Calculated properties

| Formula | System | Method | Remark | log10 of the ratio of the uptake rate on Ru(0001) to that on SiOCH at 150 °C | log10 of the ratio of the uptake rate on Ru(0001) to that on SiOCH at 250 °C | log10 of the ratio of the uptake rate on Ru(0001) to that on SiOCH at 350 °C |
|---|---|---|---|---|---|---|
| pristine Ru(0001) against a methylated amorphous SiO₂ model of SiOCH bearing 2.8 Si-CH₃ and 1.4 OH groups per nm² | initial uptake of dicarbonyl(cyclopentadienyl)cobalt after the inhibitor acetylacetone (enol) (100 Pa; a full layer wherever it stays), precursor supplied at 10 Pa | transition-state theory on optB88-vdW//r2SCAN+rVV10 (no better than guessing on published processes) | r2SCAN+rVV10 missed its lab check on sticking probabilities; first steps on ideal surfaces, not a film's selectivity; one patch of a glass that a learned potential made; the slab may have a lower form; this approach missed its lab check on selectivity; uptake on Ru(0001) may be too high | 8.2 | 6.1 | 4.6 |